DFT results

interstitial-site C at the 70° asymmetric boundary joining (10 -6 -4 1) and (8 -6 -2 -9) grain surfaces in Ru (hcp), rank 59 among 94 sites, lowest MLIP energy first, solute density 0.99 nm⁻² by r2SCAN (remark: not checked against measurements) => solute segregation energy with respect to the most stable solute site in bulk Ru (negative for attraction) -0.14 eV